Within r²SCAN+rVV10, La2 O4 Te1 Th1 [P4/mmm] is found to have a net magnetic moment μ of 0.00 Bohr magnetons per atom.

Ge3 Hf3 Ni1 [C2/m] was studied in r²SCAN, where its net magnetic moment μ equals 0.00 Bohr magnetons per atom.

Within r²SCAN, Al1 Co1 Fe1 [P3m1] is found to have a net magnetic moment μ of 1.10 Bohr magnetons per atom.

Within r²SCAN, DyMg2Rh3 [I4/mmm] (remark: 4f moments left out) is found to have a net magnetic moment μ of 0.00 Bohr magnetons per atom.

Within r²SCAN+U, Ge1 Ni1 O7 Si2 [P1] (remark: the magnetic order is undecided) is found to have a net magnetic moment μ of 0.18 Bohr magnetons per atom.

Within rev-vdW-DF2, Tl2MgF4 [I4/mmm] is found to have a net magnetic moment μ of 0.00 Bohr magnetons per atom.

Within HSE, Cu1 S6 Ti3 [R-3] is found to have a net magnetic moment μ of 0.05 Bohr magnetons per atom.

ZnGa3GeP5 [C2221] was studied in r²SCAN, where its net magnetic moment μ equals 0.00 Bohr magnetons per atom.

Within r²SCAN+rVV10, Li4 P3 Y1 Zn1 [R3m] is found to have a net magnetic moment μ of 0.00 Bohr magnetons per atom.

Within r²SCAN, FeMo3S4 [P-1] is found to have a net magnetic moment μ of 0.00 Bohr magnetons per atom.

Within MS2, ilmenite-type TiSnO3 [R-3] is found to have a net magnetic moment μ of 0.00 Bohr magnetons per atom.

Within r²SCAN+rVV10, Ag2 Mg1 Se4 Si1 [I-42m] is found to have a net magnetic moment μ of 0.00 Bohr magnetons per atom.